Computed values

compound  system  method  remark  core-level Ga 2p binding-energy shift (relative to its element's mean in the defect-free film) [eV]
amorphous InGaZnO4 (cooled at 3 K/ps)  Ga atom (with a share of the trapped electrons; neighbours O at 1.93, 2.02, 2.04 and 2.09 Å; nearest metal In at 2.76 Å; 3.01 Å from the defect) at interstitial H (charge -1; as a hydroxyl; nearest metals Zn at 2.3 Å, Zn at 2.5 Å, In at 2.6 Å, In at 2.6 Å and Ga at 3.0 Å)  LAK ΔSCF on r2SCAN geometries  not checked against measurements; a learned potential made the glass; it may ionize in a larger cell; metals trap two of the electrons, and in HSE06 such forms are almost never as stable as charge +1; without the cell's charged background, about 0.2 eV higher per unit of positive charge  -0.61